{"compound": "ordered Hf0.5Zr0.5O2", "space_group": "Pc, #7", "system": "Sr at the Hf position adjacent to W at the Hf position, ordered phase of the alloy, minimum-energy defect configuration at each q", "method": "HSE06", "remark": "it may have changed its form; not checked against measurements", "change in defect formation energy at +1.5% volumetric strain under hydrostatic deformation, charge state 0 [meV]": -210, "E_form(ε_biax = +2%) − E_form(ε_biax = 0), (001) plane, q = 0 [meV]": -569}